compound, symmetry, system, functional, result
orthorhombic barium carbonate, "Pnma, no. 62", "Y(Ba), in the growth that favours it most", r²SCAN with HSE06 band edges, formation energy with Fermi level in mid gap 0.91 eV
M'-yttrium tantalate, -, W(Ta), r²SCAN with HSE06 band edges, zero phonon line (hole capture at charge 0) 3.96 eV
Pd7Se4(110)/Nb(110) interface, -, -, r²SCAN+rVV10, work of separation 3.82 J/m²; shortest distance across 2.59 Å; contact potential 0.45 eV
MnFeB, "Pnma, no. 62", -, r²SCAN + SOC, "orbital moments (spins along c, Mn) 0.009 μB; orbital moments (spins along c, Fe) 0.036 μB; orbital moments (spins along b, Mn) 0.013 μB; orbital moments (spins along b, Fe) 0.039 μB"